First-principles data

transition-state theory on optB88-vdW//r2SCAN+rVV10 (no better than guessing on published processes) run on bare TiN(100) versus amorphous SiO2 with 4.1 OH per nm², initial uptake of MoCl5 after the inhibitor aniline (100 Pa; a full layer wherever it stays), precursor at 10 Pa (remark: r2SCAN+rVV10 missed its lab check on sticking probabilities; first steps on ideal surfaces, not a film's selectivity; one patch of a glass that a learned potential made; the limits are for a further step that takes 1 s or no time; the slab has a lower form; this approach missed its lab check on selectivity; uptake on SiO2 may be too low; uptake on TiN(100) is rough) finished: log₁₀ of uptake rate on TiN(100) over SiO2 (lower limit, 400 °C) = -8.9, log₁₀ of uptake rate on TiN(100) over SiO2 (lower limit, 550 °C) = -10.1, log10 of the TiN(100)/SiO2 uptake rate ratio, upper limit, at 400 °C = -7.3, log10 of the TiN(100)/SiO2 uptake rate ratio, upper limit, at 550 °C = -6.1